RPA@r2SCAN gives Rh2IrRuCa4N4 (space group Fmmm, No. 69) an energy relative to the composition-weighted average of Ca2IrRhN2 and Ca2RuRhN2 in their Pmmm forms of -8.287 meV atom⁻¹.